Simulation summary

Q: What does a mean-field microkinetic model on rev-vdW-DF2 (worse than guessing on published processes) give for thermal ALD of Ni on Ni(111) using Ni(dmap)2 followed by NH3 (doses: 10 Pa for 2 s then 100 Pa for 10 s, with 5 s purges, dmap: 1-dimethylamino-2-propoxide) (remark: this model missed its lab check; may miss an oxide, with no Hubbard U; the model has no sink for the precursor's carbon, so any that stays limits growth; saturation is unsure, as dense layers rebuild the surface; self-limited growth)?
A: The net Ni GPC at 300 °C is 11 atoms/nm².